crystal, symmetry, method, electron effective mass [electron masses]
LaYAl2O6, I-42m, WC, 0.65